Calculated properties

We ran HSE06 ΔSCF on r²SCAN+rVV10 geometries on a C atom (in C9H22N3, which has no bond to the surface; bonded to 3 H and C; one of 4 alike) of reacted N,N'-diisopropyl-N'',N''-dimethylguanidine (turned into C9H22N3 (with H from the slab, with no bond to the surface)) on α-cristobalite SiO2(101) with 4.9 single silanols per nm² (coverage 0.61 per nm²) (remark: its lab check passed, but had no case like this; other products may be lower) and found that its C 1s binding energy (referenced to the vacuum level of the adsorbate-free surface, calibrated to one measured line) is 290.88 eV.